Within HISS, the (001) facet of monoclinic K2SbBr5 in C2, monoclinic (15.7-Å-thick slab) is found to have an EA of 3.92 eV.
Ba2SiSe3S2 in Cm was studied in PBEsol, where its directional harmonic mean hole mass ⟨1/m_h*⟩⁻¹ equals 0.582 m0 and its energy of mixing ΔE_mix (reference states: Ba2SiSe5 and Ba2SiS5, both in space group Cm) equals 14.08 meV/atom.
The neutral potassium vacancy (site 1 of 2) in monoclinic KFeSSe in P2, monoclinic (supercell size: 48 atoms, reference: pure elements) was studied in LDA (remark: doubtful: it includes the strain energy of another functional's geometry), where its formation energy E_f equals 2.93 eV.
Within HISS, the (100) facet of orthorhombic perovskite SrNbO3 (5.7-Å-thick slab) (remark: doubtful) is found to have a near-Fermi-level density of states (DOS, window half-width ≈ 0.2 eV) of 0.316 states/eV per atom.
Bi substituting for Te (6-fold site) in a sheet of As4S3Te3 (1 in 6) was studied in PBEsol+D3(BJ) (remark: doubtful), where its work function equals 5.35 eV.
Within r2SCAN, the neutral ruthenium vacancy (14-fold site) in triclinic Ru3Ir2Cu2Al3 in P-1, triclinic (supercell size: 30 atoms, reference: pure elements) is found to have a formation energy E_f of 1.10 eV.
Within SevenNet-l3i5 (machine-learned potential), hexagonal Mg3La3Pd2In in P-62m, hexagonal (remark: without LO-TO splitting) is found to have a highest phonon wavenumber at q = 0 (without LO–TO splitting) of 216 cm-1.
The (10-10) surface of Y3PdZn3Si2 in P-62m (17.6 Å film) was studied in PBEsol, where its work function equals 3.05 eV.
Lu substituting for Y (site 2 of 4) in Y4CuSn8 in Pmm2 (1 in 8) was studied in r2SCAN+rVV10+SOC (remark: doubtful: it includes the strain energy of another functional's geometry), where its energy of substitution equals 0.43 eV.
A neutral Ge vacancy in Ta3Ge2 in P4/mbm (30-atom cell) was studied in r2SCAN+D3(BJ)-ATM, where its near-Fermi-level density of states (DOS, window half-width ≈ 0.4 eV) equals 0.422 states/eV per atom.
The (110) facet of tetragonal SrPbSe2 in P4/mmm, tetragonal (18.4-Å-thick slab) was studied in HISS+SOC, where its calculated min. direct gap equals 0.985 eV.
Within r2SCAN+D3(BJ), neutral arsenic on the indium site (site 3 of 3) in trigonal In3Ga3As2Sb4 in P3m1, trigonal (supercell size: 36 atoms, reference: pure elements) (remark: doubtful: it includes the strain energy of another functional's geometry) is found to have a formation energy E_f of 1.92 eV.
Within PBEsol, phosphorus replacing selenium in tetragonal BeCu2GeSe4 in I-42m, tetragonal (1-in-16 replacement) is found to have a near-Fermi-level density of states (DOS, window half-width ≈ 0.4 eV) of 0.254 states/eV per atom.
A neutral H interstitial in Sc2Ge2Se5 in Cm (36-atom cell) was studied in r2SCAN, where its maximum displacement of a host atom from its unrelaxed position equals 0.380 angstrom.
The neutral copper vacancy (site 1 of 7) in orthorhombic Cu14ZnSn in Amm2, orthorhombic (cell size N_atoms = 48) was studied in PBEsol, where its near-Fermi-level density of states (DOS, window half-width ≈ 0.4 eV) equals 0.315 states/eV per atom.
Within r2SCAN, hexagonal V2Fe3Si in P63/mmc, hexagonal is found to have an E_form of -0.23 eV per atom.
A neutral P vacancy in LaHfP2 in R-3m (28-atom cell, from the pure elements) was studied in MS-PBEl (remark: doubtful: it includes the strain energy of another functional's geometry), where its formation energy E_f equals 3.34 eV.
Within HSE12s, aluminum replacing cobalt in α-cobalt(II) dicyanamide (1-in-4 replacement) (remark: doubtful: the run may have ended in a false, metastable or unconverged electronic or spin state) is found to have a calculated widest gap in the density of states around E_F of 3.864 eV and a calculated gap between the highest occupied and lowest unoccupied levels of 0.000 eV.
The (100) facet of monoclinic Ga2Al3P5 in C2, monoclinic (17.3-Å-thick slab) was studied in r2SCAN, where its calculated min. direct gap equals 1.299 eV.
orthorhombic Zn3TeS2 in Cmc21, orthorhombic was studied in r2SCAN, where its electron effective mass m* equals 0.16 m0.
Within optB86b-vdW, the neutral gallium vacancy (site 3 of 4) in rhombohedral Ga4Al2BP7 in R3m, rhombohedral (cell size N_atoms = 56) is found to have a largest atomic spin magnetic moment of 0.236 Bohr magnetons.
Within HSE06, monoclinic RhAsP in P21/c, monoclinic is found to have an E_form of -0.81 eV per atom.
ilmenite-type cadmium metastannate was studied in optB86b-vdW, where its calculated widest gap in the density of states around E_F equals 1.170 eV and its calculated gap between the highest occupied and lowest unoccupied levels equals 1.170 eV. When CdSnO3 (R-3) is measured, the band gap is 3.07 eV (ilmenite).
The (100) facet of monoclinic Hf2Ti4In3 in C2/m, monoclinic (6.9-Å-thick slab) was studied in r2SCAN, where its work function equals 3.92 eV.